r2SCAN+rVV10 run on Be2SiO4 (beryllium orthosilicate) (space group R-3, No. 148), (01-12) face finished: E_surf = 1.62 J m-2
r²SCAN run on Te4Ti3 (space group P63/m, No. 176), (21-31) face finished: E_surf = 0.51 J m-2
r²SCAN run on CeGaPd2Si (space group P4/nmm, No. 129), (111) face finished: E_surf = 1.35 J m-2
r2SCAN+U run on CrF5Zn (space group C2/c, No. 15), (10-1) face finished: E_surf = 0.64 J m-2
r²SCAN run on InKSe2 (space group I4/mcm, No. 140), (100) face finished: E_surf = 0.23 J m-2
r²SCAN run on TlSe-type indium(II) telluride, (110) face (remark: may be polar) finished: E_surf = 0.38 J m-2
r²SCAN run on 6H-BaFeO3, (10-13) face finished: E_surf = 1.03 J m-2
r²SCAN run on Cr2Ge5Ti4 (space group Ibam, No. 72), (010) face finished: E_surf = 1.54 J m-2
r2SCAN+rVV10 run on Cl4HoNa (space group P2/c, No. 13), (010) face finished: E_surf = 0.25 J m-2
r²SCAN run on VPt4 (space group I4/m), (301) surface finished: E_surf = 2.00 J m-2
r2SCAN+rVV10 run on rock-salt CsF (space group Fm-3m), (311) surface finished: E_surf = 0.37 J m-2
r²SCAN run on GeIn2N4Zn (space group I-42m, No. 121), (001) face (remark: may be polar) finished: E_surf = 2.26 J m-2
r2SCAN+rVV10 run on BrCu6I5 (space group P3m1, No. 156), (01-11) face finished: E_surf = 0.20 J m-2
r2SCAN+U run on PbNiF6 (space group R-3), (01-12) surface finished: E_surf = 0.45 J m-2
r²SCAN run on alpha-AlF3 (space group R-3c), (01-12) surface finished: E_surf = 1.06 J m-2
r²SCAN run on S3TlY4 (space group P63/mmc, No. 194), (10-11) face finished: E_surf = 0.92 J m-2
r2SCAN+rVV10 run on As2BaPt (space group Cmcm, No. 63), (061) face finished: E_surf = 0.82 J m-2
r²SCAN run on NbSi (space group Cmcm, No. 63), (010) face finished: E_surf = 1.74 J m-2
r²SCAN run on skutterudite nickel triphosphide, (301) face, no spin finished: E_surf = 0.98 J m-2
r2SCAN+rVV10 run on nickeline (nickel monoarsenide), (10-11) face, no spin (remark: perhaps lowered by a distortion) finished: E_surf = 1.19 J m-2
r²SCAN run on Fe2Pt (space group Fd-3m), (210) surface finished: E_surf = 2.15 J m-2
r²SCAN run on Tb3CoNi (space group C2/m), (10-1) surface finished: E_surf = 0.90 J m-2
r²SCAN run on Bi3CuZr5 (space group P63/mcm, No. 193), (21-30) face finished: E_surf = 1.18 J m-2
r²SCAN run on Ag3AsS4 (silver tetrathioarsenate) (space group I-42m, No. 121), (101) face finished: E_surf = 0.25 J m-2